Calculated properties

Within r2SCAN+rVV10, the reaction O-Pd(acac)* + HCOOH → O-Pd(O2CH)* + Hacac (co-reactant's ligand exchange; following O-H* + Pd(acac)2 → O-Pd(acac)* + Hacac; the grafted Pd is bonded to one O and one OH of the surface) on α-cristobalite SiO2(101) surface with 4.9 single silanol groups/nm² (slab area 1.63 nm² per cell) (remark: this method missed its lab check on barriers) is found to have an activation barrier (from the adsorbed state) of 1.33 eV, a transition-state energy (relative to the separated reactants) of 0.39 eV and a reverse barrier (from the adsorbed products) of 0.00 eV.